Calculated properties

HfTi3C3N (R3m), substitutional zirconium on the hafnium site, substituted fraction x = 1/4 by r²SCAN -> average DOS within approximately ±0.4 eV of the Fermi level 0.183 states/eV per atom